First-principles data

Task: estimate the RPBE//rev-vdW-DF2 result for Ru(PF₃)₅(ads) on O-precovered Ru(0001) with an O areal density of 7.5 × 10^14 cm⁻² (lateral cell area: 1.59 nm²) (remark: the same calculation in rev-vdW-DF2 missed its lab check on clean surfaces).
Answer: adsorbate binding energy (negative = attractive) 0.46 eV and coverage-induced change in adsorption energy from the clean surface (positive if weaker) 0.04 eV